Calculated properties

the reaction 3 Mo(N(CH3)2)4(g) + SiH3N(CH3)2(g) → Mo3Si(s) + 8 HN(CH3)2(g) + 5 CH3NCH2(g) by r2SCAN+rVV10//rev-vdW-DF2 (remark: this method missed its lab check, putting depositions too far uphill) → electronic reaction energy 0.24 eV, reaction free energy with each gas at 1 bar (200 °C) -6.52 eV, reaction free energy with each gas at 1 bar (300 °C) -7.89 eV, reaction free energy with each gas at 1 bar (400 °C) -9.24 eV
clean Ir(111), surface Ir atom (bonded to 9 Ir, and to C and W of the adsorbate; 0.2 Å above the adsorbate-free surface's top heavy atom; one of 2 alike) beside the adsorbed product of the step W(CO)6 → W(CO)5* + CO*, coverage 0.98 per nm² by r2SCAN on r2SCAN+rVV10 geometries (remark: the product may have lower forms) → Bader charge of Ir (ground state) -0.05 e, Bader charge of Ir (with the core hole, counting its charge) -0.19 e
a single Mn adatom on Pt(111) under 1.5% of biaxial tension by RPBE (remark: the same calculation in r2SCAN+rVV10 missed its lab check on metal adatoms; the program warned about an electronic state) → adsorption energy from the free atom (negative if bound) -3.580 eV
solid MgNb2(C2H6O)2(OEt)12 (C2H6O has SMILES CCO), molecular crystal, space group P-1, 1 formula unit per primitive cell, an ordered model of a disordered crystal by r2SCAN-D4//rev-vdW-DF2 (remark: the same calculation in rev-vdW-DF2 missed its lab check on differences between like compounds; melting and decomposition are ignored; this method overstates metal-organics' vapor pressures, on average over tenfold) → log10 of the vapor pressure in Pa (25 °C) -3.0, log10 of the vapor pressure in Pa (125 °C) 3.4, log10 of the vapor pressure in Pa (175 °C) 5.5, log10 of the vapor pressure in Pa (225 °C) 7.2, sublimation temperature at a vapor pressure of 1 Torr 372 K
hydroxylated α-Al2O3(0001), with 15.3 bridging OH per nm², band of the bend of OH bonded to two Al (the highest in wavenumber of 3 such; one mode per cell) at the reacting site after the step O-H* + (O)2MoF4* → (O)3MoF3* + HF (earlier: MoF6 binds at O-H and loses F as HF, then the grafted group loses F as HF to another O-H), 1.4 nm² cell by GGA-PBEsol (remark: not checked against measurements; the product may have lower forms) → infrared intensity (per cell, field normal to the surface) 6.0 km/mol
wurtzite GaN (space group P63mc), F on N's site next to Li on Ga's site, charge 0, Cs symmetry, local vibrational mode: the highest of 6, mostly of atoms other than the defect's Li and F by PBEsol at r2SCAN's lattice (remark: may lie within the host's longitudinal optical band) → harmonic wavenumber (72-site cell, one k-point) 742 cm-1
Si$_{0.5}$Ge$_{0.5}$(100) surface with OH on the dimer Si and H on the dimer Ge, in a zigzag pattern along each row, band of the bend of OH bonded to Si (mixed with the Si-O stretch of OH bonded to Si; 2 modes per cell) at the reacting site after the step O-H* + HfCl4 → O-HfCl3* + HCl, 1.2 nm² cell by rev-vdW-DF2 (remark: not checked against measurements; one random arrangement of the alloy; the product may have lower forms) → infrared intensity (per cell, field normal to the surface) 70 km/mol
CoSi$_{2}$ (space group Fm$\bar{3}$m, No. 225), random distribution of Pd on the Co sublattice, 12.1 per 100 lattice sites, or 36% of the Co sites by GGA-PBEsol → density 5.40 g/cm³, volume change from the perfect crystal with as many sites (uncertain by 0.5 points or more) 8.5 %
β-Si$_{3}$N$_{4}$(0001) terminated with 6.0 NH$_{2}$ and 6.0 NH groups per nm², reaction N-H* + PO(OMe)3 → N-PO(OMe)2* + MeOH (first ligand exchange), 1.50 nm² cell by r2SCAN+rVV10 → highest occupied level of the slab (after the step, with any gaseous product gone, relative to vacuum) -4.28 eV, lowest unoccupied level of the slab (after the step, with any gaseous product gone, relative to vacuum) -0.47 eV, change in the cell's outward dipole (after the step, with any gaseous product gone, from the surface before the step) -0.03 e Å
glassy SnO$_{2}$, reaction Sn-O + H2O → Sn-OH + H-O of one molecule with one Sn-O bond, at one 2.05 Å bond picked as typical, with the attacked Sn bonded to 6 O, and the leaving O to 3 Sn at angles of 102° and 130° to the bond by r2SCAN+rVV10 (remark: a learned potential made the glass; other bonds change too; includes a lasting rearrangement of the glass) → zero-point correction to the energy of the molecule beside the bond before it reacts (relative to the free gas and the empty glass) 0.09 eV
an intermediate of the gas-phase ligand exchange ReCl5 + BH3 → ReHCl4 + BH2Cl, triplet, with both the old and the new bonds by r2SCAN-D4//ωB97X-D3(BJ) (remark: not checked against measurements; strong spin-orbit coupling is left out) → enthalpy at 298 K relative to the separated reactants -90.3 kJ/mol
2×2 adatom structure of clean Si(111), reaction P(SiH3)3(g) → P(SiH3)2* + SiH3* (dissociative adsorption; P(SiH3)2 goes to the Si adatom and SiH3 to the Si rest atom) at an adatom and the nearest rest atom (bare Si and bare Si), 1.54 nm² cell by rev-vdW-DF2//r2SCAN+rVV10 (remark: r2SCAN+rVV10 missed its lab check on barriers; a spin crossing wasn't calculated) → transition-state energy (relative to the separated reactants) -0.81 eV, reverse barrier 1.46 eV
TiN (space group Fm-3m), free-standing 1.06 nm thick (100) film, 5 atomic layers, with 5.6 O atoms/nm² adsorbed in an ordered layer on the top face, 300 K, current along [011], by projection on atomic spheres by r²SCAN (remark: partly reconstructed from the ideal cut) → share of the ballistic conductance (on the adsorbed O) 0.1 %, share of the ballistic conductance (layer 1 from the top, Ti/N) 10.1 %, share of the ballistic conductance (layer 2 from the top, Ti/N) 18.1 %, share of the ballistic conductance (layer 3 from the top, Ti/N) 21.3 %, share of the ballistic conductance (layer 4 from the top, Ti/N) 26.8 %, share of the ballistic conductance (layer 5 from the top, Ti/N) 23.6 %
aqueous conversion of [Ca(C6H5O2)(H2O)5]⁺ (pentagonal bipyramidal, singlet, ligand bound by 1 phenolic O and 1 phenolic OH, protonated at coordinated phenolic O) to [Ca(C6H5O2)(H2O)6]⁺ (dodecahedral, singlet, ligand bound by 1 phenolic O and 1 phenolic OH, protonated at coordinated phenolic O), balanced by liquid water; ligand, in any protonation state: catecholate by PBE0-D3(BJ)/SMD//B3LYP-D4 with no outer waters (remark: not checked against measurements) → standard Gibbs energy change at 25 °C 6.7 kJ/mol
HfSiO$_{4}$ (space group I4$_{1}$/amd, No. 141), complex formed by hafnium-site titanium and a silicon-site vacancy, charge -3, spin 1/2, about Cs symmetry, nucleus: O with 1 Si at 1.62 Å and 2 Hf at 2.26 to 2.27 Å, 2.21 Å from the atom with the most spin by HSE → isotropic ¹⁷O hyperfine coupling a -83.6 MHz, axial ¹⁷O hyperfine coupling b (A∥ = a + 2b) -14.0 MHz, quadrupole coupling eQVzz/h of ¹⁷O -3.93 MHz, field-gradient asymmetry η 0.88, net spin on the atom (in its Voronoi cell) 0.084 electrons, net s spin on the atom (in its PAW sphere) 0.010 electrons
first transition state in the aqueous cleavage of the Si-O bond of Si(OSiH3)(OH)2-OH (a cluster model of SiO2) by two HF, 3 further explicit waters, etchant at 1 mol/L, its parts already together, associative path; at this point: Si-F forms and H transfer by B3LYP-D4/C-PCM → Si-O distance (bond to the leaving group) 1.646 Å, magnitude of the imaginary frequency 144 cm-1, Si-F distance (forming bond) 2.168 Å, angle between the forming bond and the bond to the leaving group 83 degrees
beryllium in place of an tantalum atom in amorphous Ta$_{39}$Al$_{14}$N$_{47}$, mean over sites by RPBE on r2SCAN geometries (remark: not checked against measurements; a learned potential made the glass; only 2 sites gave a value; sites were chosen for an easy hop of the host's atom) → barrier to hop into a neighbouring Ta vacancy 0.27 eV
O vacancy near the interface of a Hf$_{0.5}$Zr$_{0.5}$O$_{2}$ and SiO$_{2}$ bilayer on Si(001), Hf$_{0.5}$Zr$_{0.5}$O$_{2}$ outermost, 2.6 Å into the amorphous SiO2 from interface 4, the lower (001) face of Si against SiO2, at a site bonded to 2 Si by HISS (remark: one site in one model; includes a wider rearrangement of the stack; not converged with the cell's size; the same calculation in HSE06 missed its lab check) → transition level above valence band of Si (+2/0) 0.16 eV
SiI2OCH(CH3)2 adsorbed on Si/Ti-terminated Ti5Si3(0001) by RPBE//rev-vdW-DF2 (remark: the same calculation in rev-vdW-DF2 missed its lab check; the program warned about an electronic state; some starts fell apart, so it may be short-lived) → formation energy (against CH4(g), H2O(g), SiH4(g), HI(g) and H2(g)) -0.99 eV
amorphous In-Zn oxide (In:Zn = 1:5), O atom (bonded to 1 In and 3 Zn; 3.67 Å from the defect) at an O vacancy (charge +2; the missing O was bonded to 4 Zn; nearest metals Zn at 1.9 Å, Zn at 1.9 Å, Zn at 2.1 Å, Zn at 2.3 Å and Zn at 3.4 Å) by r²SCAN (remark: such values missed their lab check; a learned potential made the glass; includes a lasting rearrangement of the glass) → quadrupole coupling C_Q of ¹⁷O -2.46 MHz, field-gradient asymmetry η 0.85
hydroxyl-covered β-Ga$_{2}$O$_{3}$(010) slab with 5.8 terminal and 5.8 bridging OH per nm² of surface, C atom (in C4H10GaO3; bonded to 2 H, C and Ga; C-C 1.54 Å, C-Ga 1.97 Å) of the adsorbed product of the step O-GaEt2* + O3 → O-GaEt(CH2CH2-OOOH)* (earlier: GaEt3 binds at O-H and loses Et as C2H6), coverage 0.73 per nm² by r2SCAN on r2SCAN+rVV10 geometries (remark: the product may have lower forms) → Bader charge of C (ground state) -0.30 e, Bader charge of C (with the core hole, counting its charge) -1.20 e, adsorbate's gain of Bader electrons with the core hole (which overstates the charge transfer) 0.17
zinc-blende InP, indium-site rhodium, net spin 2 μB at charge 0 and 3 μB at charge -1 by HSE (remark: the spin is unsure) → mass-weighted displacement ΔQ between the charge states (0/-1) 2.51 amu^½ Å, largest displacement of an atom between the charge states (0/-1) 0.13 Å
MgZnSe$_{2}$ (space group P$\bar{4}$m2, No. 115), selenium-site antimony, an ordered alloy by DD-RSH-CAM (remark: this method missed its lab check on levels) → zero phonon line (hole capture at charge -1) 2.00 eV, relaxation energy (hole capture at charge -1) 0.49 eV, mean phonon energy (hole capture at charge -1) 29 meV, lower bound on the Huang Rhys factor (hole capture at charge -1) 16.7, classical barrier to nonradiative capture (hole capture at charge -1) 1.16 eV, emission peak if radiative (hole capture at charge -1) 1.51 eV
cluster of 2 tin atoms on an octahedrally coordinated (1T) HfS$_{2}$ monolayer, lowest form found, unreacted with the surface by r2SCAN+rVV10 (remark: this method missed its lab check) → binding energy per atom against isolated adatoms (positive if bound) 0.09 eV, energy to detach one atom as an isolated adatom 0.18 eV, binding energy per atom against free atoms (positive if bound) 2.08 eV